Computed values

[PBEsol] Nb (Im-3m), 1/2⟨111⟩ screw dislocation, Burgers vector 1/2⟨111⟩, line along ⟨111⟩, dipole array with cores 24 Å apart (remark: not checked against measurements): minimum Voronoi atomic volume deviation from the bulk value in the core region = -0.4 %, max. ΔV/V_bulk of the atomic Voronoi cells at the core = 2.8 %
[r2SCAN] BAs (F-43m), 90° Shockley partial, Burgers vector 1/6⟨112⟩, line along ⟨110⟩, glide plane (111), core structure: glide set, with the single-period reconstruction, dipole array with cores 16 Å apart (remark: not checked against measurements): minimum Voronoi atomic volume deviation from the bulk value in the B dislocation core = -8.0 %, most positive relative deviation of an atom's Voronoi cell volume from its bulk value at the B core = 7.6 %